DFT results

Ca7ZnV8O16(13-1) (C2/m) by r2SCAN meta-GGA (remark: may be polar) → surface energy 1.08 J/m²
Lu2Fe3Al (R-3m), (10-11) surface by r2SCAN meta-GGA → surface energy 1.82 J/m²
Ta3B2(301) (P4/mbm) by DFT (PBEsol) → surface energy 3.68 J/m²
spinel MnFe2O4(311) (Fd-3m) by r2SCAN+U → surface energy 1.44 J/m²
Sr3Ge2O7 (I4/mmm), (001) surface by r2SCAN meta-GGA → surface energy 0.66 J/m²
orthorhombic CaVO3 (Pnma), (121) surface by r2SCAN+U+rVV10 → surface energy 1.32 J/m²
Y6CN2 (C2/m), (10-1) surface by r2SCAN+rVV10 → surface energy 1.24 J/m²
SrPb7Ti12O32 (Cm), (001) surface by r2SCAN+rVV10 → surface energy 0.30 J/m²
LiGe3Te4(201) (Cmmm) by r2SCAN+rVV10 → surface energy 0.36 J/m²
LaSbS3 (P21/c), (010) surface by r2SCAN meta-GGA → surface energy 0.28 J/m²
Ba6Al2O8(O2) (I4/m), (100) facet by r2SCAN meta-GGA → surface energy 0.62 J/m²
Ca2AlNbO6(001) (P21/c) by r2SCAN meta-GGA → surface energy 1.41 J/m²
CaMg2Sb2 (P-3m1), (20-21) surface by r2SCAN meta-GGA → surface energy 0.62 J/m²
HoNiAl(20-21) (P-62m), ISPIN = 1 by r2SCAN meta-GGA → surface energy 1.52 J/m²
Hf2Pd2Au(100) (Cmcm) by DFT-LDA → surface energy 2.14 J/m²
YMoB4(041) (Pbam) by r2SCAN meta-GGA → surface energy 2.48 J/m²